First-principles data

Calculations on Ag_Pt in PtPd4InGe (P4/mmm) (1 in every 4 substituted) with HSE yield an energy of substitution of 0.2 eV. With HSE, we obtain for P substituting for S in Mg4STe3 (Pmm2) (1 in 4) (remark: doubtful: it includes the strain energy of another functional's geometry) an energy of substitution of 3.0 eV. Calculations on As_Bi (next to 1 Sb and 5 Se) in Bi3SbSe3 (P2_1/m) (1 in every 12 substituted) with MACE-MPA-0 (machine-learned potential) yield an energy of substitution of 0.6 eV. Calculations on Cd_Ta (site 2 of 2) in 4Hb-TaS2 (1 in every 12 substituted) with optB88-vdW yield an energy of substitution of 4.0 eV. With HSE, we obtain for Hf_Ti (site 1 of 2) in Ti2VMoC4 (R3m) (1 in every 8 substituted) (remark: doubtful: the cells may differ in a second way, such as a distortion that only some of them made, so their differences needn't come from the stated change) an energy of substitution of 0.2 eV. With HSE, we obtain for Ir_Mg in post-perovskite MgSiO3 (1 in every 6 substituted) an energy of substitution of 8.2 eV. Calculations on Pb substituting for Ge (site 3 of 4) in GeSiC (P1) (1 in 8) with DFT-LDA (remark: doubtful: it includes the strain energy of another functional's geometry) yield an energy of substitution of 1.5 eV. With r²SCAN+rVV10, we obtain for Br_O (6-fold site) in CsNaTiO3 (Cmcm) (1 in every 24 substituted) (remark: doubtful: it relaxed to a cell whose proportions differ from the given one's by over 8%) an energy of substitution of 4.0 eV. Calculations on Hf substituting for Ti in TiRu3RhAl3 (P4mm) (1 in 4) with HSE yield an energy of substitution of 0.4 eV. Calculations on Sn_Al in LiCd2AlSe4 (I-4) (1 in every 5 substituted) with vdW-DF (remark: doubtful: it includes the strain energy of another functional's geometry) yield an energy of substitution of 2.3 eV. Calculations on Cd_Sc in MgScNiCu (F-43m) (1 in every 8 substituted) with DFT-LDA (remark: doubtful: it includes the strain energy of another functional's geometry) yield an energy of substitution of 1.0 eV. Calculations on Bi_Sc in YScO2 (R-3m) (1 in every 7 substituted) with GGA-PBEsol (remark: doubtful) yield an energy of substitution of 1.3 eV.